TiSiC2 (R3m, #160) (-0.5% [0001] uniaxial strain) was studied in HSE06, where its theoretical band gap equals 2.08 eV. nickel(II) telluride (NiTe) (R-3m, #166) (uniaxial strain ∥ [1-100]: +2%, transverse dimensions constant) was studied in r2SCAN, where its theoretical band gap equals 0.00 eV.